Simulation summary

With r2SCAN+rVV10, we obtain for BeZn$_2$Cs$_2$Se$_4$ [C222] an E$_{form}$ of -1.10 eV per atom.
With r2SCAN, we obtain for Cu$_2$Eu$_3$P$_2$N [R-3m] an E$_{form}$ of -1.01 eV per atom.